Simulation summary

| Compound | System | Method | Remark | pre-reaction adsorption energy (negative = energetically favorable) [eV] |
|---|---|---|---|---|
| α-cristobalite SiO$_2$(101) at a hydroxyl coverage of 4.9 nm⁻² (one OH per silanol Si) | reaction O-SiH2I* + OH → O-SiHI* + H2O (hydrogen abstraction by a radical; following O-H* + SiH2I2 → O-SiH2I* + HI; the grafted Si is bonded to one O of the surface), 1.63 nm² cell | HSE06-D3(BJ)//r2SCAN+rVV10 with a CCSD(T) cluster correction | not checked against measurements; no other adsorption site was searched | -0.33 |